Within r2SCAN, La4Ni2Cu [Cc, no. 9] is found to have a volume of 25.6 Å³/atom. nickel(III) phosphate [Pna21, no. 33] was studied in r2SCAN+U, where its mean Bader charge (Ni) equals 1.67 e, its mean Bader charge (P) equals 3.88 e and its mean Bader charge (O) equals -1.39 e.